Simulation summary

formula & symmetry & system & functional & remark & result \\
\hline
KGdPo2 & P63/mmc & - & LDA+U & - & m$_e$* 0.42 m_e \\
Ca$_3$Mg$_3$Ag$_2$Au$_4$ & Cm & - & PET-OMat-S (machine-learned potential) & - & atomic volume 22.5 Å3/atom \\
CsCl-type NiMn & - & +1.5% uniaxial strain along [001] & PET-OMat-S (machine-learned potential) & without LO-TO splitting & ω$_{max}$(Γ) 244 cm^-1 \\
CuSiBiS & R3m & - & AFQMC & - & cohesive energy 3.621 eV atom⁻¹ \\
Ca3Ta2O8 & R-3m & - & DFT-PBEsol & doubtful & hole effective mass (harmonic mean over directions) 2.531 m_e \\
barium metatantalate & P4/mmm & - & DFT-r2SCAN & doubtful: two programs disagree under PBEsol & κ$_L$,c(300 K) 3.179 W/(m·K); birefringence (n$_e$ − n$_o$) -0.029 \\
SrAuAs & P6$_3$/mmc & on the lattice of SrAgAs & DFT-r2SCAN & - & ⟨d$_{NN}$⟩ 2.865 Å; ⟨d$_{NN}$⟩ (Au site, 3-fold coordination) 2.620 Å \\
ZrTiFeAl$_3$ & R3m & - & DFT-r2SCAN & doubtful & mean density of states in a window of roughly ±0.2 eV centred on E$_F$ 0.739 states/eV per atom; spin polarization ratio near the Fermi energy 19.53 %; largest local magnetic moment (spin contribution) 2.540 Bohr magnetons \\
Y3As2Bi & P-3m1 & - & HISS & - & atomic volume 26.7 Å3/atom \\
HfSeTe & P3m1 & at 4.5 GPa & rVV10 & - & mean density of states in a window of roughly ±0.2 eV centred on E$_F$ 0.254 states/eV per atom; mean Fermi speed 4.129 10⁵ m/s \\
CsRb$_2$AsF$_6$ & R3 & on the lattice of CsRb2SbF6 & DFT-r2SCAN & - & lowest zone-center optical phonon frequency (negative if imaginary) 54.75 cm^-1 \\
Rb$_2$PbZnF$_6$ & Fm$\bar{3}$m & on the lattice of Rb2CdZnF6 & vdW-DF-cx & - & calculated band gap 4.03 eV \\